DFT results

DFT (r2SCAN) run on tetragonal zirconium(IV) oxide (P42/nmc), tetragonal structure, in tension along [001], other stresses relaxed (remark: past the first instability in r2SCAN) finished: bond distance r_Zr–O (bond with the largest elongation, ε_tensile = 20%) = 2.813 Å, bond distance r_Zr–O (bond with the largest elongation, ε_tensile = 22.5%) = 2.867 Å